GaN, osmium atom occupying a gallium lattice site, charge +2, spin 1/2, about Cs symmetry, nucleus: Ga with 4 N at 1.92 to 2.01 Å, 3.19 Å from the atom with the most spin by r²SCAN on HSE06 geometries (remark: the isotropic part lacks core polarization; in a test radical the isotropic part was over 25% off the all-electron value) → isotropic hyperfine parameter a(⁶⁹Ga) -10.8 MHz, ⁶⁹Ga anisotropic hyperfine parameter b (A∥ = a + 2b) -0.41 MHz